| Compound | Space group | Method | Calculated band gap [eV] |
|---|---|---|---|
| Ti4GaC2As | #187 | SOGGA | 0.00 |
| ordered Hf0.5Ti2.5MoGa2 | #12 | HSE06 | 0.00 |